Calculated properties

metal–ferroelectric–metal stack (P4mm BaTiO3 (001) film, NiAl (001) electrodes with Ni termination, short-circuited), 16 cation planes thick, ending in TiO2 below and BaO above, CsCl-type NiAl strained to fit the film, abrupt single-domain model, polarized toward the top interface, planes counted from the interface that the polarization points away from
functional: r²SCAN+rVV10
remark: not checked against measurements
mean cation Bader charge in cation plane 13: 2.29 e
mean cation Bader charge in cation plane 14: 1.56 e
mean cation Bader charge in cation plane 15: 2.27 e
mean cation Bader charge in cation plane 16: 1.49 e

the reaction MoO2Cl* → MoOCl* + O* on Si-terminated tetragonal MoSi2(112)
functional: optB88-vdW//rev-vdW-DF2
remark: the same calculation in rev-vdW-DF2 missed its lab check; the surface itself rearranges; the saddle has no imaginary mode on a rigid slab
activation barrier from the adsorbed reactant: 0.85 eV

amorphous InGaZnO4 (cooled at 270 K/ps), O atom (bonded to 1 In, 1 Ga and 1 Zn at 1.84 to 2.10 Å), defect-free, quenched sample 3
functional: r²SCAN with semicore states
remark: such values missed their lab check; a learned potential made the glass; the sign means little, as η is near 1
quadrupole coupling C_Q of ¹⁷O: -4.11 MHz

gas-phase reaction Ru(iPr-amd)2(CO)2 + NH3 → Ru(NH2)(iPr-amd)(CO)2 + HiPr-amd, iPr-amd: N,N'-diisopropylacetamidinato
functional: PBE0-D3(BJ)
remark: not checked against measurements; the saddle lies below the separated products; the barrier from the reactants' complex may be much higher
activation enthalpy at 298 K (one step, from separated reactants): 13.8 kJ/mol
activation entropy at 298 K and 1 bar (one step, from separated reactants): -171 J/(mol K)

Cu (space group Fm-3m), in tension along [100], other stresses relaxed
functional: r2SCAN meta-GGA
Young's modulus (at small strain): 83 GPa

polar o-phase (Pca21) HfO2 (001) film with 6 layers of metal ions and vacuum on both sides, [001] polar axis, two-sided H2O adsorption, 3 per side per 26 Å² cell, sides defined by the as-cut polarization
functional: r²SCAN+rVV10
remark: not checked against measurements; the film left that phase as it relaxed, and what it became depends on the search; some molecules are loosely bound and turn easily; sensitive to the arrangement of H; the k-mesh can miss a band edge
ionisation energy (polarization's positive face): 6.33 eV
ionisation energy (polarization's negative face): 7.61 eV
electron affinity (polarization's positive face): 1.69 eV
electron affinity (polarization's negative face): 2.97 eV
calculated band gap (counting any surface states): 4.64 eV

GaAs, As vacancy, charge +2, spin 1/2, about C3v symmetry, nucleus: Ga with 4 As at 2.45 to 2.46 Å, 7.83 Å from the atom with the most spin, mean of 6 alike
functional: DD-PBE0 on HSE06 geometries
remark: this charge is never the stable one
net spin on the atom (in its Voronoi cell): 0.002 electrons

bare (110)-oriented molybdenum surface, N atom (bonded to 3 H, and to Mo of the surface) of intact adsorbed NH3, 0.89 nm⁻² coverage
functional: r²SCAN ΔSCF on r²SCAN+rVV10 geometries
remark: not checked against measurements
core-level N 1s binding-energy shift (relative to N bonded to 3 H in gaseous NH3, after adding the adsorbate-free surface's work function): -0.76 eV
initial-state part of the N 1s shift (relative to N bonded to 3 H in gaseous NH3, after adding the adsorbate-free surface's work function): 2.75 eV
final-state (screening) part of the N 1s shift (relative to N bonded to 3 H in gaseous NH3, after adding the adsorbate-free surface's work function): -3.51 eV

gas-phase dissociation IrCp(SMe2) → Ir(SMe2) + Cp
functional: ωB97M-V//ωB97X-D3(BJ)
remark: not checked against measurements; a ground state's spin is unsure
bond dissociation energy at 0 K: 3.41 eV

Mg2Rh (space group I4/mmm), (110) single crystal, transport along [1-10], fully diffuse surface scattering (p = 0)
functional: r²SCAN + a Boltzmann size-effect model
remark: not checked against measurements; its bulk resistivity comes from a calculation that missed its lab check
thin-film resistivity at 295 K (5 nm thick): 14.0 μΩ cm
thin-film resistivity at 295 K (10 nm thick): 10.8 μΩ cm
thin-film resistivity at 295 K (20 nm thick): 8.91 μΩ cm

O replacing N at the 180° (11-20) DW in wurtzite-phase AlN, armchair 180° wall, charge state +1, A = 107 Å² per defect, wall moved as a whole and held flat
functional: r²SCAN+rVV10
remark: not checked against measurements
barrier for the same area of wall without the defect: 2.042 eV

a-In–Ga–Zn–O with cation ratio In:Ga:Zn = 5:1:6, In atom (neighbours O at 2.09, 2.10, 2.15, 2.17 and 2.27 Å; H at 2.13 Å; nearest metal Ga at 3.02 Å; 2.13 Å from the defect) at interstitial H (charge -1; as H on metal; nearest metals In at 2.1 Å, In at 2.2 Å, In at 2.2 Å, In at 2.9 Å and Zn at 2.9 Å)
functional: r2SCAN meta-GGA
remark: not checked against measurements; a learned potential made the glass; usually not the lowest form at this charge; without the cell's charged background, about 0.2 eV higher per unit of positive charge; with the core hole its sign may differ
initial-state In 1s binding-energy shift (relative to its element's mean in the defect-free film): -0.06 eV
initial-state In 1s binding-energy shift (relative to the same atom without the defect): -0.03 eV

antipolar orthorhombic (Pbca) HfO2 with Ce on 6.25% of the cation sites, clamped to the polar phase's (001) plane at +2% biaxial strain, in its own lowest orientation, one quasi-random Hf30Ce2O64 cell
functional: r²SCAN+rVV10
remark: not checked against measurements
shortest edge of the pseudocubic cell: 4.944 Å
middle edge of the pseudocubic cell: 5.147 Å
longest edge of the pseudocubic cell: 5.357 Å

gas-phase reaction Ge(SiMe3)Cl3 → GeCl3 + SiMe3
functional: a collision-limit estimate on ωB97M-V//PBE0-D3(BJ)
remark: not checked against measurements
log10 of an upper bound on the high-pressure rate constant in s⁻¹ (200 °C): -17.2
log10 of an upper bound on the high-pressure rate constant in s⁻¹ (300 °C): -10.7
log10 of an upper bound on the high-pressure rate constant in s⁻¹ (400 °C): -6.2

aqueous cleavage of the Ge-Ge bond of Ge(GeH3)(OH)2-GeH3 (a cluster model of germanium) by HF with acetic acid, 3 additional explicit water molecules, 1 M preassociated etchant, associative pathway
functional: LC-ωPBE-D3(BJ)/SMD//B3LYP-D4
remark: this method missed its lab check; ωB97M-V's barriers for Ge and SiGe are far above those from measured etch rates
Gibbs energy barrier at 25 °C (largest rise from the reactants or any minimum reached first): 143.1 kJ/mol
log10 of the Eyring rate per bond in s⁻¹ (25 °C, 1 mol/L of preassociated etchant): -12.3

α-cristobalite SiO2(101) precovered with 4.9 F/nm², with a further 3.7 HF/nm² adsorbed, A = 1.63 nm² per surface cell
functional: r²SCAN+rVV10
remark: a rebuilt layer, which a real surface needn't reach; from a provisional projection
mean ICOHP of the intact back bonds to O before the modification (surface Si bonded to 1 F of the added atoms): -9.08 eV
mean ICOHP of the intact back bonds to O after the modification (surface Si bonded to 1 F of the added atoms): -9.24 eV

interstitial H in amorphous In-Ga-Zn-O with an In:Ga:Zn atomic ratio of 1:2:1, mean over 7 sites with 1 Ga around the site, Fermi level at the conduction band minimum, against ½H2
functional: HSE06 hybrid DFT
remark: a learned potential made the glass; not checked against measurements
formation energy (charge -1, counting only the hydride at -1): 0.64 eV

Rh_6 on clean TaC(100), lowest-lying isomer found, unreacted with the support
functional: r²SCAN+rVV10
remark: this method missed its lab check; a larger cell may hold a lower, longer shape
binding energy per atom against isolated adatoms (positive if bound): 0.53 eV
energy to detach one atom as an isolated adatom: 0.71 eV
energy per atom relative to the bulk metal: 0.53 eV
binding energy per atom against free atoms (positive if bound): 5.25 eV
energy to split into adsorbed clusters of 4 and 2 atoms: 0.66 eV
energy to split into adsorbed clusters of 3 and 3 atoms: 0.53 eV

aqueous Si–N cleavage in a silicon nitride cluster model (ring Si(NH2)2NH(SiH2NH)3, site Si(NH2)2-NH, etchant HF), associative attack at 1 molar etchant, with 3 more water molecules included explicitly
functional: ωB97M-V/C-PCM//B3LYP-D4
remark: this method missed its lab check; in ωB97M-V/SMD it lies below a neighboring minimum, so is no barrier from that side
Gibbs energy of the second transition state relative to the separated reactants (2 H transfers, 25 °C): 17.6 kJ/mol
Gibbs energy of the fourth transition state relative to the separated reactants (Si-N breaks, 25 °C): 8.5 kJ/mol

HCHO/HfSi(210) (Si termination, lattice parameters b < c < a)
functional: rev-vdW-DF2
shortest bond from adsorbate C to surface Si: 2.09 Å
shortest bond from adsorbate C to surface Hf: 2.59 Å
shortest bond from adsorbate H to surface Hf: 2.21 Å
shortest bond from adsorbate O to surface Hf: 2.00 Å
longest C-H bond length within the adsorbate: 1.15 Å
C-O bond length within the adsorbate: 1.40 Å

O at the coherent Rh(111)/Ru(0001) interface, Γ = 1/0.75 atoms/nm², 1:1 interface supercell, twisted by 0°, Ru lattice strained -0.6% and -0.6%
functional: RPBE
remark: not checked against measurements; an idealized interface, with no sites tried inside the Ru
segregation energy from an interstitial site in bulk Rh (negative if bound) (most stable site): -0.23 eV

the reaction CNC(CH3)NC* → CNC(CH2)NC* + H* on Rh(111)
functional: rev-vdW-DF2
C-H distance in the transition state (breaking bond): 1.83 Å
magnitude of the transition state's imaginary frequency (rigid slab): 361 cm-1
net Bader charge on the adsorbate in the transition state: -0.69 e
zero-point correction to the forward barrier: -0.19 eV

wurtzite-structure AlN with 8.33% of its cation sites occupied by Y, (0001) film, εxx = εyy = -1%, single SQS cell (Al44Y4N48)
functional: DFT-LDA
remark: the same calculation in HSE06 missed its lab check
calculated band gap (counting any defect levels): 3.78 eV

gaseous Al(CH3CH(CH3)O)(CH3)2, N2 bath gas at 100 Pa, reactant at 10 Pa
functional: unimolecular rate theory on r²SCAN-D4//PBE0-D3(BJ)
remark: the same calculation in ωB97M-V missed its lab check on main-group rates
log10 of the total one-step unimolecular decomposition rate in s⁻¹ (100 °C): -7.1
log10 of the total one-step unimolecular decomposition rate in s⁻¹ (200 °C): -1.9
log10 of the total one-step unimolecular decomposition rate in s⁻¹ (300 °C): 1.6
log10 of the total one-step unimolecular decomposition rate in s⁻¹ (400 °C): 3.4
temperature at which the total one-step unimolecular decomposition rate reaches 0.01 s⁻¹: 200 °C